First-principles data

PbS in Cmcm, lattice parameters set to SnS values by LDA (remark: doubtful) → hole mass (harmonic mean over directions) 0.179 m_e; vs experiment: unstrained PbS (Fm-3m): hole mass 0.1 m_e (approximate)
CdPb2Te3 in C2 by rev-vdW-DF2 → hole mass (harmonic mean over directions) 0.285 m_e, shear modulus (Hill average) 14.93 GPa, Young's modulus (Hill average) 38.67 GPa, Poisson's ratio (Hill average) 0.295, longitudinal speed of sound in a polycrystal 2.689 km/s
ordered GaTe0.5Se0.5 in P-6m2, uniaxially strained by -3% along [1-100] by PBE+D3(BJ) → hole mass (harmonic mean over directions) 0.126 m_e, energy relative to the unstrained cell 5.717 meV/atom, uniaxial stress, positive in tension -2.261 GPa
KO6ScTi2 in Amm2 by r2SCAN → hole mass (harmonic mean over directions) 1.602 m_e
Al3As2P in P3m1 by r2SCAN+D3(BJ) → hole mass (harmonic mean over directions) 0.294 m_e
tetragonal Ru2Si3 in P-4c2, ε_biax = +1.5% in the (001) plane, all other strains zero by PBEsol → hole mass (harmonic mean over directions) 0.392 m_e, mean in-plane stress, positive in tension 7.292 GPa; vs experiment: unstrained Ru2Si3 (orthorhombic, Pbcn): hole mass 7.5 m_e (Hall mobility and Seebeck)
HfSn3O8 in I-42m by r2SCAN+rVV10 → hole mass (harmonic mean over directions) 1.576 m_e
ordered Ga1.5Al0.5O3 in R3 by LDA → hole mass (harmonic mean over directions) 1.502 m_e